Formula & Symmetry & System & Theory & Remark & Result \\
\hline
hexagonal HoNiAl & P-62m & (11-20) surface plane, spin-unpolarized & r2SCAN & - & surface energy per unit area 1.54 J/m2 \\
monoclinic Mg8Cd8OSe8S7 & Cm & - & HSEsol & - & theoretical band gap 2.04 eV \\
Nd4Au5Zn3 & Pm & - & r2SCAN & 4f moments left out & total magnetic moment per atom 0.00 Bohr magnetons per atom \\
TaFe7Co24 & Pm-3m & - & r2SCAN & - & modulus of rigidity 70 GPa; Young's modulus (Y) 187 GPa \\
Co4Ga3Ge & Im-3m & - & r2SCAN & - & transport spin polarisation Pt (negative for minority spin) 0.00 %; lowest plasma frequency ωp along any direction 4.57 eV; free-carrier plasma frequency along the direction where it is highest 4.57 eV; ρλ 14.9 10⁻¹⁶ Ω m²; resistivity times electron mean free path along the axis where the product is smallest 14.9 10⁻¹⁶ Ω m²; resistivity times electron mean free path along the axis where the product is largest 14.9 10⁻¹⁶ Ω m² \\
Ca3Sn2O7 & Cmc21 & - & r²SCAN+rVV10 & - & modulus of rigidity 71 GPa; Young's modulus (Y) 185 GPa \\
cubic Ca3Pt4Cd8 & Fm-3m & - & r2SCAN & - & theoretical band gap 0.00 eV \\
tetragonal Ni47Ge16As & I4/mmm & - & r2SCAN & - & mass per unit volume 9.32 g/cc; energy relative to competing phases 28 meV/atom; cohesive energy 4.65 eV per atom; DOS at EF 0.35 per eV per atom \\
monoclinic V3Sb4 & C2/m & - & PBEsol & - & largest local moment 1.19 μB; magnetization 0.00 T; Fermi-level spin polarization magnitude 0.00 %; energy by which FM order is favored over the best competing order -16 meV per magnetic atom \\
rhombohedral Pb2Mn3O8 & R-3m & - & r²SCAN+rVV10 & - & B0 61 GPa \\
Sr3Pd4Sb4 & Immm & - & r²SCAN+rVV10 & - & atomic volume 25.2 Å³ per atom \\
rhombohedral Bi2AsSe & R-3m & - & r²SCAN+rVV10 & - & atomic volume 27.1 Å³ per atom \\